Computed values

Pt₃Fe₂VTi₆N₃ [No. 12] was studied in MACE-MPA-0 (machine-learned potential), where its transverse speed of sound in a polycrystal equals 2.994 km/s and its elastic Debye temperature equals 426.9 K.
Co4Pt6Ni2CuAu3 [P1] was studied in MACE-MPA-0 (machine-learned potential), where its transverse speed of sound in a polycrystal equals 1.960 km/s and its elastic Debye temperature equals 270.8 K.
K₃Cs₃TeS₂Se₃ [No. 146] was studied in DFT-r2SCAN, where its transverse speed of sound in a polycrystal equals 1.479 km/s and its elastic Debye temperature equals 143.1 K.
Within PET-OMat-S (machine-learned potential), GaAl3P2Sb2 [Cm] is found to have a transverse speed of sound in a polycrystal of 2.948 km/s and an elastic Debye temperature of 333.0 K.
Within PET-OMat-S (machine-learned potential), Hg₃ZnCd₂S₅Te [No. 1] is found to have a transverse speed of sound in a polycrystal of 1.691 km/s and an elastic Debye temperature of 188.6 K.
Within DFT-r2SCAN, Be₂GeSiAsP₃ [No. 1] is found to have a transverse speed of sound in a polycrystal of 4.557 km/s and an elastic Debye temperature of 575.4 K.
Li4Sc3InTe8 [C2/m] was studied in DFT-PBEsol, where its transverse speed of sound in a polycrystal equals 2.143 km/s and its elastic Debye temperature equals 242.8 K.
SnPd₄Ni₂Sr₂ [No. 5] was studied in DFT-r2SCAN, where its transverse speed of sound in a polycrystal equals 1.850 km/s and its elastic Debye temperature equals 232.3 K.
AgCuCeK₂S₄ [No. 8] was studied in PET-OMat-S (machine-learned potential), where its transverse speed of sound in a polycrystal equals 1.940 km/s and its elastic Debye temperature equals 222.7 K.
AuTlThSeS₂ [No. 63] was studied in PET-OMat-S (machine-learned potential), where its transverse speed of sound in a polycrystal equals 1.091 km/s and its elastic Debye temperature equals 119.5 K.
Within PET-OMAD-S (machine-learned potential), Sc₄AsTe₂Se₂ [No. 12] is found to have a transverse speed of sound in a polycrystal of 2.718 km/s and an elastic Debye temperature of 312.2 K.
GaAl₃Cu₈Y₂ [No. 115] was studied in SevenNet-l3i5 (machine-learned potential), where its transverse speed of sound in a polycrystal equals 2.295 km/s and its elastic Debye temperature equals 311.5 K.
ordered Mo₀.₇₅W₀.₂₅Au₂ [No. 44] was studied in EAM (force field), where its transverse speed of sound in a polycrystal equals 1.357 km/s and its elastic Debye temperature equals 176.6 K.
Within MACE-MPA-0 (machine-learned potential), Cd2ZnSeSTe [Cm] is found to have a transverse speed of sound in a polycrystal of 1.698 km/s and an elastic Debye temperature of 185.2 K.
Hg4Se3S [Cm] was studied in Stillinger-Weber (force field), where its transverse speed of sound in a polycrystal equals 1.568 km/s and its elastic Debye temperature equals 174.0 K.
Within PET-OMat-S (machine-learned potential), RuNi₃VSi₃ [No. 24] is found to have a transverse speed of sound in a polycrystal of 2.776 km/s and an elastic Debye temperature of 408.2 K.
Sn₂Zn₂Ag₃CuS₈ [No. 1] was studied in DFT-PBEsol, where its transverse speed of sound in a polycrystal equals 1.993 km/s and its elastic Debye temperature equals 240.1 K.
Within HISS, Ca₂Cs₂H₂ClF₃ [No. 69] is found to have a transverse speed of sound in a polycrystal of 2.585 km/s and an elastic Debye temperature of 308.4 K.
Within PET-OMAD-S (machine-learned potential), Pb₁₂S₁₀TeSe [No. 12] is found to have a transverse speed of sound in a polycrystal of 1.740 km/s and an elastic Debye temperature of 193.9 K.
Within DFT-PBEsol, K2Rb3AuO2Te [Pmm2] is found to have a transverse speed of sound in a polycrystal of 1.613 km/s and an elastic Debye temperature of 169.8 K.
Within DFT-r2SCAN, Li₄Rb₄SeSTe₂ [No. 107] is found to have a transverse speed of sound in a polycrystal of 1.898 km/s and an elastic Debye temperature of 204.7 K.
La₄PSb₂As [No. 65] was studied in SevenNet-l3i5 (machine-learned potential), where its transverse speed of sound in a polycrystal equals 2.249 km/s and its elastic Debye temperature equals 235.0 K.
Within SevenNet-0 (machine-learned potential), Zn₄Mg₄TeSSe₆ [No. 8] is found to have a transverse speed of sound in a polycrystal of 2.137 km/s and an elastic Debye temperature of 242.4 K.
Within DFT-PBEsol, GaTa₂Hf₂Si [No. 5] is found to have a transverse speed of sound in a polycrystal of 2.964 km/s and an elastic Debye temperature of 378.4 K.
Co₂Cs₄Se₃SF₂ [No. 8] was studied in DFT-PBEsol, where its transverse speed of sound in a polycrystal equals 2.143 km/s and its elastic Debye temperature equals 250.4 K.
Within SevenNet-0 (machine-learned potential), In₄Sc₄LuY₃O₂ [No. 38] is found to have a transverse speed of sound in a polycrystal of 1.797 km/s and an elastic Debye temperature of 213.2 K.
Within SevenNet-0+D3(BJ) (machine-learned potential), Rb₆TeSe₅ [No. 157] (remark: doubtful: it relaxed to a cell whose proportions differ from the given one's by over 8%) is found to have a transverse speed of sound in a polycrystal of 1.676 km/s and an elastic Debye temperature of 164.3 K.
Within PET-OMAD-S (machine-learned potential), Sc2LiAlGa [Pmc21] is found to have a transverse speed of sound in a polycrystal of 3.149 km/s and an elastic Debye temperature of 388.9 K.
Sn₂VNb₄ [No. 166] was studied in DFT-PBEsol, where its transverse speed of sound in a polycrystal equals 2.771 km/s and its elastic Debye temperature equals 352.7 K.
Within DFT-PBEsol, AuMn₄C₂As [No. 187] is found to have a transverse speed of sound in a polycrystal of 3.043 km/s and an elastic Debye temperature of 453.1 K.
Within DFT-PBEsol, NbK₃O₂S₂ [No. 42] is found to have a transverse speed of sound in a polycrystal of 1.917 km/s and an elastic Debye temperature of 213.0 K.
AlHgCdAgTe₄ [No. 82] was studied in PET-MAD-S 1.6+D3(BJ) (machine-learned potential), where its transverse speed of sound in a polycrystal equals 1.482 km/s and its elastic Debye temperature equals 155.9 K.